DFT results

[DFT (PBEsol)] WSiC2 (Cm): ⟨dNN⟩ (W site, 4-fold coordination) = 2.058 Å
[DFT (PBE)] Li6SiWO8 (Pm, #6): ⟨dNN⟩ (W site, 4-fold coordination) = 1.801 Å
[DFT (PBEsol)] In2HfWO7 (Cm, #8): ⟨dNN⟩ (W site, 4-fold coordination) = 1.864 Å
[DFT (PBEsol)] WSi3O8 (C2, #5) (remark: doubtful: a missing or small moment may come from starting with too little spin, or none): ⟨dNN⟩ (W site, 4-fold coordination) = 1.870 Å